{"compound": "TaTeSe", "space_group": "R3m, no. 160", "method": "optB86b-vdW", "density [g/cm³]": 8.82, "states at Fermi level [per eV per atom]": 1.136}
{"compound": "potassium strontium iridium germanide KSrIr4Ge4", "space_group": "P4/mmm, no. 123", "method": "DFT-r2SCAN", "density [g/cm³]": 9.95, "cohesive energy [eV/atom]": 5.21, "states at Fermi level [per eV per atom]": 0.25}
{"compound": "Ta4O7Cl5", "space_group": "Cmmm, no. 65", "method": "DFT-r2SCAN", "density [g/cm³]": 3.40, "energy above competing phases [meV/atom]": 30, "cohesive energy [eV/atom]": 6.13}
{"compound": "HTeOF5", "space_group": "P21, no. 4", "method": "r2SCAN+D4", "density [g/cm³]": 3.93, "energy above competing phases [meV/atom]": -2}
{"compound": "lanarkite (Pb2O(SO4))", "method": "DFT-PBE", "density [g/cm³]": 6.57, "energy above competing phases [meV/atom]": -11, "cohesive energy [eV/atom]": 4.45, "measured": "density = 6.923 g/cm³ (lanarkite, artificial material)"}
{"compound": "sodium titanium chloride NaTi2Cl6", "space_group": "R3, no. 146", "method": "r2SCAN+U+rVV10", "density [g/cm³]": 2.66}
{"compound": "lithium aluminum boride Li2AlB", "space_group": "F-43m, no. 216", "method": "DFT-r2SCAN", "density [g/cm³]": 2.01, "cohesive energy [eV/atom]": 3.17}
{"compound": "zirconium vanadium antimonide Zr2V3Sb", "space_group": "P63/mmc, no. 194", "method": "DFT-PBE", "density [g/cm³]": 7.03, "energy above competing phases [meV/atom]": 72, "cohesive energy [eV/atom]": 5.46, "states at Fermi level [per eV per atom]": 0.89}
{"compound": "scandium indium sulfide ScInS2", "space_group": "R-3m, no. 166", "method": "r2SCAN+rVV10", "density [g/cm³]": 4.17, "energy above competing phases [meV/atom]": 46, "cohesive energy [eV/atom]": 4.77}
{"compound": "sodium hafnium iron hydride NaHfFeH6", "space_group": "F-43m, no. 216", "system": "non-spin-polarized", "method": "DFT-PBE", "density [g/cm³]": 6.37, "cohesive energy [eV/atom]": 3.13, "states at Fermi level [per eV per atom]": 0.23}
{"compound": "strontium yttrium sulfide SrY2S4", "space_group": "Cmcm, no. 63", "method": "DFT-r2SCAN", "density [g/cm³]": 3.76, "energy above competing phases [meV/atom]": 14, "cohesive energy [eV/atom]": 5.57, "measured": "SrY2S4 (Th3P4 type, I-43d): density = 4.2 g/cm³ (pycnometer)"}
{"compound": "RbMgAu4 intermetallic", "space_group": "Cmmm, no. 65", "method": "DFT-r2SCAN", "density [g/cm³]": 11.04, "energy above competing phases [meV/atom]": 50, "states at Fermi level [per eV per atom]": 0.29}